Simulation summary

According to r²SCAN, ZnPtTeO6 in P42nm has an average on-site IFC (Zn) of 175 N/m, an average on-site IFC (Pt) of 657 N/m, an average on-site IFC (Te) of 612 N/m and an average on-site IFC (O) of 249 N/m.
According to r²SCAN, the yttrium indium oxide YInO3 in P63cm has a NLO coefficient d_powder of 0.72 pm/V, a largest nonlinear optical coefficient d with fundamental and second harmonic polarised in the same direction of 0.82 pm/V and a Miller coefficient of 0.025 pm/V.
At the r²SCAN level, the calcium gold oxide CaAu2O4 in I41/a (at 300 K) shows a frequency at which the normalised accumulated lattice thermal conductivity reaches 50% of 49 1/cm and a frequency at which the normalised accumulated lattice thermal conductivity reaches 90% of 126 1/cm.
At the r2SCAN+rVV10 level, the bismuth aluminum selenide BiAl2Se4 in P4/nnc (at 300 K) shows a frequency at which the normalised accumulated lattice thermal conductivity reaches 50% of 28 1/cm and a frequency at which the normalised accumulated lattice thermal conductivity reaches 90% of 144 1/cm.
At the r²SCAN level, ErPtSb in F-43m (remark: without LO-TO splitting) shows an ω_max(Γ) of 150 1/cm.
According to HSE06 + SOC, negative charge carriers (e⁻) in CaZnPb intermetallic in P63mc has a S at carrier concentration 1e+18 cm⁻³ and T = 600 K of -42 uV/K, a S at carrier concentration 1e+19 cm⁻³ and T = 600 K of -43 uV/K, a S at carrier concentration 1e+20 cm⁻³ and T = 600 K of -46 uV/K and a S at carrier concentration 1e+21 cm⁻³ and T = 600 K of -46 uV/K.
According to HSE06 + SOC, negative charge carriers (e⁻) in ordered GeSe0.5S1.5 in Cm has a highest power factor normalised by the relaxation time at 300 K with a Seebeck coefficient of magnitude no less than 100 microvolts per K of 3.1 ×10¹⁰ W/(m K² s), a highest power factor normalised by the relaxation time at 600 K with a Seebeck coefficient of magnitude no less than 100 microvolts per K of 8.6 ×10¹⁰ W/(m K² s) and a highest power factor normalised by the relaxation time at 900 K with a Seebeck coefficient of magnitude no less than 100 microvolts per K of 23 ×10¹⁰ W/(m K² s).
At the r2SCAN + SOC level, negative charge carriers (e⁻) in copper magnesium indium selenide CuMg2InSe4 in Cm (remark: The undoped crystal's own electrons and holes change the coefficient by 10 μV/K or more up to 10¹⁸ per cm³ at 600 K and up to 10¹⁹ at 900 K, and the second set's often at heavier doping and lower temperature too. Those values hang on the gap, and on giving electrons and holes the same relaxation time. r2SCAN usually makes a gap too narrow. HSE06 gives these bands a gap of 1.02 eV) shows a highest power factor normalised by the relaxation time at 900 K with a Seebeck coefficient of magnitude no less than 100 microvolts per K of 7.6 ×10¹⁰ W/(m K² s).
According to r²SCAN, Zn(N3)2 in C2 (remark: signs depend on the cell's orientation) has an e34 of 0.13 C m⁻² and an e36 of 0.12 C m⁻².
According to r2SCAN + SOC, holes in the valence band of magnesium molybdenum sulfide MgMo3S4 in P-1 (remark: The undoped crystal's own electrons and holes change the coefficient by 10 μV/K or more up to 10¹⁸ per cm³ at 900 K, and the second set's often at heavier doping and lower temperature too. Those values hang on the gap, and on giving electrons and holes the same relaxation time. r2SCAN usually makes a gap too narrow. HSE06 gives these bands a gap of 1.89 eV) has a S at carrier concentration 1e+18 cm⁻³ and T = 300 K of 648 uV/K, a S at carrier concentration 1e+19 cm⁻³ and T = 300 K of 450 uV/K, a S at carrier concentration 1e+20 cm⁻³ and T = 300 K of 262 uV/K and a S at carrier concentration 1e+21 cm⁻³ and T = 300 K of 102 uV/K.
According to r²SCAN, NiPt5 intermetallic in Cmmm has a F_vib(50 K) of 23 meV atom⁻¹, a F_vib(100 K) of 18 meV atom⁻¹, a F_vib(200 K) of -6 meV atom⁻¹, a F_vib(298 K) of -42 meV atom⁻¹, a F_vib(600 K) of -195 meV atom⁻¹ and a F_vib(1000 K) of -458 meV atom⁻¹.
At the HSE06 + SOC level, the strontium arsenide SrAs in P-62m shows a thermopower S (undoped, T = 300 K) of -495 uV/K, a thermopower S (undoped, T = 600 K) of -300 uV/K and a thermopower S (undoped, T = 900 K) of -242 uV/K.
According to r2SCAN and HSE06, chalcopyrite-type AgFeS2 has a static relative permittivity of 11.
At the r²SCAN level, IrPS in P213 (remark: signs depend on the cell's orientation) shows a piezo coefficient d14 of 0.8 pC/N.
According to r2SCAN+U and PBEsol+U, the cobalt manganese telluride Co3MnTe4 in P-43m has a highest longitudinal piezoelectric constant e of 0.31 C m⁻², a longitudinal piezoelectric d constant maximised over direction of 7.9 pC/N, a largest piezoelectric shear constant d of 13.8 pC/N, a magnitude of the hydrostatic piezoelectric coefficient dh of 0.0 pC/N, an effective g33 along the optimum direction of 68.2 mV m/N and a largest electromechanical coupling k_t² of 1.6 %.
At the r2SCAN+rVV10 level, AgBiTeSe in P63mc shows a distance between the nearest silver and selenium atoms of 2.58 angstrom, a distance between the nearest silver and tellurium atoms of 2.81 angstrom and a distance between the nearest bismuth and selenium atoms of 2.90 angstrom.
At the r²SCAN level, Ba2Bi2O5 in P21/c shows an rms atomic displacement of barium per Cartesian direction at 298 K of 0.106 angstrom, an rms atomic displacement of bismuth per Cartesian direction at 298 K of 0.091 angstrom and an rms atomic displacement of oxygen per Cartesian direction at 298 K of 0.127 angstrom.
At the PBEsol + SOC level, HfCuSn intermetallic in P63mc shows a temperature coefficient of resistance (TCR) at 300 K of 0.35 % per K, a ρ(77 K) of 6.9 μΩ-cm, an electrical resistivity ρ at 300 K of a 8 nm wire oriented along the most favourable of the three axes of 29 μΩ-cm, a 300 K current-weighted mean free path of conduction electrons of 7.2 nm, a Drude relaxation time at 300 K of 16 fs and a Wiedemann–Franz electronic thermal conductivity at 300 K of 20 W/mK.
According to r2SCAN+rVV10, ordered Ga0.2Al0.8Sb in Imm2 (remark: without LO-TO splitting) has an ω_max(Γ) of 327 1/cm.
At the HSE06 + SOC level, negative charge carriers (e⁻) in yttrium sulfide YS2 in C2/m shows a highest power factor normalised by the relaxation time at 300 K with a Seebeck coefficient of magnitude no less than 100 microvolts per K of 3.9 ×10¹⁰ W/(m K² s).
At the r²SCAN level, perovskite BiInO3 in Pna21 shows a directionally averaged linear thermal expansion coefficient αL at 1000 K of 10.7 10⁻⁶/K.
According to HSE06 + SOC, 1T-HfTe2 has a thermopower S (undoped, T = 300 K) of -23 uV/K, a thermopower S (undoped, T = 600 K) of -36 uV/K and a thermopower S (undoped, T = 900 K) of -41 uV/K.
According to r2SCAN + SOC, holes in BaYCuTeSe2 in Cmcm (remark: The undoped crystal's own electrons and holes change the coefficient by 10 μV/K or more up to 10¹⁸ per cm³ at 900 K, and the second set's often at heavier doping and lower temperature too. Those values hang on the gap, and on giving electrons and holes the same relaxation time. r2SCAN usually makes a gap too narrow. HSE06 gives these bands a gap of 1.32 eV) has a peak relaxation-time-normalized power factor at 300 K of 4.4 ×10¹⁰ W/(m K² s), a peak relaxation-time-normalized power factor at 600 K of 12 ×10¹⁰ W/(m K² s) and a peak relaxation-time-normalized power factor at 900 K of 21 ×10¹⁰ W/(m K² s).
According to HSE, the boron 1s core state in aluminum boride AlB2 in P6/mmm has a Fermi-level-referenced binding energy (BE) of 188.05 eV.